HSE06+BSE predicts that BaCaAl4O8 in Pm (-0.75% biaxial strain in the (100) plane) has a binding energy Eb of the lowest-energy direct exciton of 0.832 eV, a lowest dipole-allowed exciton energy of 5.370 eV, a power reflection coefficient at 589 nm of 9.465 % and a real refractive index (589 nm) of 1.889.
HSE06+BSE gives Mg4SnSiO8 in P3m1 (uniaxially strained by -1% along [1-100]) a binding energy Eb of the lowest-energy direct exciton of 0.772 eV and an index of refraction n at a wavelength of 589 nm accounting for electron-hole attraction of 1.856.